monoclinic HfO₂, Al incorporated on the Hf sublattice paired with F incorporated on the O sublattice, most stable geometry for each charge state by DD-r2SCAN (remark: not checked against measurements) -> P_min (q = 0), lowest principal value of the elastic dipole tensor P_ij (P > 0 for expansion) -11.5 eV, second-largest principal component of the elastic dipole tensor for charge state 0 (positive if the defect expands the lattice) -5.3 eV, highest principal component of the elastic dipole tensor, P_max (charge state 0, positive for expansion of the host) 0.7 eV
4H-SiC (P6₃mc, no. 186), Ag incorporated on the Si sublattice, at a hexagonal (h) Si lattice site, total spin moment 2 μB in the -1 charge state and 1 μB in the -2 charge state by HISS (remark: the spin is unsure) -> configuration coordinate displacement ΔQ for the -1/-2 transition 0.81 amu^½ Å, largest single-atom relaxation between charge states -1 and -2 0.05 Å
MoO₂F₂* + Al* → MoO₂F* + AlF* step on the (110) surface of Mo by RPBE//rev-vdW-DF2 -> activation energy E_a (reference: reactants adsorbed separately) 0.15 eV
hydroxylated monoclinic ZrO₂(1̄11) with 4.5 bridging OH/nm², reaction O-Zr(NMe2)3* + O3 → O-Zr(NMe2)2(NMeCH2-OOOH)* (oxidant's insertion; following O-H* + Zr(NMe2)4 → O-Zr(NMe2)3* + HNMe2; the grafted Zr is bonded to two O of the surface), in-plane supercell area 1.33 nm² by rev-vdW-DF2//r2SCAN+rVV10 (remark: not checked against measurements; a higher saddle may lie on the way; a lower path may exist; one determinant describes ozone poorly) -> E_TS relative to separated reactants -0.46 eV, barrier for the reverse reaction 1.51 eV
Ti₂N (P4₂/mnm, no. 136), V_Ti–F complex, vacancy creation plus F insertion beside 5 Ti and 2 N, HF dissociating to supply F and give off H₂, removed Ti at the pure element's chemical potential by r2SCAN+rVV10 on rescaled r2SCAN geometries (remark: not checked against measurements) -> solution energy E_sol excluding zero-point energy 2.51 eV, E_sol incl. r2SCAN ZPE 2.45 eV
clean CoSi₂(111) surface with Si–Co–Si trilayer termination, N atom (bonded to 2 C and Si, and to Si of the surface; one of 2 alike) of intact adsorbed SiH2(NEt2)2, areal coverage of 0.91 per square nanometer by r2SCAN ΔSCF on r2SCAN+rVV10 geometries (remark: not checked against measurements; partly dissociated, with a bond stretched by over 18%; at best metastable, as a reacted form is lower) -> core-level N 1s binding-energy shift (relative to N bonded to 2 C and Si in gaseous SiH2(NEt2)2, after adding the adsorbate-free surface's work function) 0.17 eV, initial-state part of the N 1s shift (relative to N bonded to 2 C and Si in gaseous SiH2(NEt2)2, after adding the adsorbate-free surface's work function) 2.64 eV, final-state (screening) part of the N 1s shift (relative to N bonded to 2 C and Si in gaseous SiH2(NEt2)2, after adding the adsorbate-free surface's work function) -2.47 eV
interstitial H near the SiO₂/4H-SiC interfaces on both polar faces, 1.2 Å into the amorphous SiO2 from interface 1, the Si face, (0001), of 4H-SiC against SiO2, bonded to 1 C at charge +2, bonded to 1 Si at charge -1, Fermi level at the VBM of 4H-SiC, against H2 molecules by HISS (remark: one site in one model; includes a wider rearrangement of the stack; not checked against measurements) -> formation energy, charge state +2 -2.63 eV, formation energy, charge state -1 2.55 eV
surface reaction Ti(CH₃CH(CH₃)O)(NH₂)(ads) + H(ads) → Ti(NH₂)(ads) + CH₃CH(CH₃)OH(ads) on N/Ti-terminated TiN(100) by optB88-vdW//rev-vdW-DF2 (remark: this method puts whole depositions too far uphill) -> energy of reaction with all species adsorbed separately 2.16 eV
amorphous Si₃N₄ with 4.3×10¹⁴ cm⁻² NH₂ and 4.3×10¹⁴ cm⁻² NH, tricarbonyl(trimethylenemethane)ruthenium adsorbed on a full inhibitor layer of CF3COOH (bound by CF3COOH + NH2* → C2O2F3* + NH3; 3.4 per nm²), in-plane cell area 1.16 nm² by transition-state theory on optB88-vdW//r2SCAN+rVV10 (remark: not checked against measurements; one patch of a glass that a learned potential made; the slab has a lower form; with estimated vibrations) -> Arrhenius parameter E_a of molecular desorption at 250 °C 0.63 eV, lg(k_des/s⁻¹), molecular desorption, T = 150 °C 10.1, lg(k_des/s⁻¹), molecular desorption, T = 250 °C 11.5, lg(k_des/s⁻¹), molecular desorption, T = 350 °C 12.5
PdAl (P2₁3, no. 198), Pd_Al-V_Al pair by DFT (PBEsol) (remark: the same calculation in r2SCAN missed its lab check on diffusion in compounds) -> E_f,eff (300 °C, stoichiometric composition) 3.29 eV
Nb(110) with a terrace F density of 3.3 per nm², etch step *NbF4 + *F → NbF5(g) (the Nb is an adatom, and takes F from the terrace), 1.23 nm² slab cell by rev-vdW-DF2//r2SCAN+rVV10 (remark: not checked against measurements) -> energy change of reaction through to fully separated products 3.38 eV, ΔE_rxn before desorption of the products 0.73 eV, product desorption energy 2.65 eV
dissociative attachment process e + GeCl₂Br₂ → Br⁻ + GeCl₂Br in the gas phase by B2GP-PLYP-D3(BJ)//ωB97X-D3(BJ) (remark: not checked against measurements) -> thermodynamic threshold (T = 0 K) -0.09 eV
CH3C(C)CH2 adsorbed on Al-terminated Al3Ti(110) by rev-vdW-DF2 -> shortest C–Al bond length between adsorbate and surface 1.98 Å, shortest C–Ti bond length between adsorbate and surface 2.19 Å, d_max(C-C) within the adsorbate 1.51 Å, largest C-H bond length inside the adsorbate 1.11 Å
amorphous Ga-Zn oxide (Ga:Zn = 5:1), O vacancy (charge +1; the missing O was bonded to 3 Ga; nearest metals Ga at 1.8 Å, Ga at 2.1 Å, Ga at 2.6 Å, Ga at 3.1 Å and Ga at 3.1 Å) by HSE06 on r2SCAN geometries (remark: not checked against measurements; a learned potential made the glass; this form is never the stable one in HSE06) -> standard deviation of the full EPR spectrum due to In, Ga and H hyperfine splittings 176.2 mT, standard deviation σ of the entire In, Ga and H hyperfine pattern in ESR after removing the nucleus with the largest contribution 3.5 mT, spin participation ratio (as a fraction of a cell of about 170 atoms) 0.017
amorphous InGaZnO4, Zn atom (with a share of the trapped electrons; neighbours O at 1.96 and 2.00 Å; nearest metal Ga at 2.49 Å; 1.65 Å from the defect) at an O vacancy (charge 0; the missing O was bonded to 2 Ga and 2 Zn; nearest metals Ga at 1.4 Å, Zn at 1.6 Å, Zn at 2.3 Å, Ga at 2.4 Å and Zn at 3.5 Å) by r2SCAN meta-GGA (remark: not checked against measurements; a learned potential made the glass; with the core hole its sign may differ) -> Zn 1s binding energy shift without final-state effects, relative to the Zn average in the defect-free film 0.91 eV, initial-state zinc 1s core-electron binding energy minus that of the same atom without the defect 0.87 eV
pristine (001) facet of monoclinic-phase WO₃, ordered monolayer of the amine C10H6F17N (R-NH2 → RNH2*, R = 1H,1H,2H,2H-perfluorodecyl), coverage 3.69 molecules nm⁻², 2 per surface cell by BEEF-vdW on rev-vdW-DF2 geometries (remark: this kind of calculation missed its lab check; such changes were mostly too negative) -> Φ_coated − Φ_uncoated (step in E_vac at zero band bending) -0.57 eV